Computed values

[GFN1-xTB (tight binding)] Al1 B3 P4 (Cm, no. 8), (010) in-plane biaxial strain of -0.8%: E_strain = 1.671 meV/atom, ⟨σ∥⟩ (tension positive) = -2.370 GPa
[EAM (force field)] Pd (Fm-3m), +0.8% biaxial strain in the (110) plane: E_strain = 1.369 meV/atom, ⟨σ∥⟩ (tension positive) = 1.862 GPa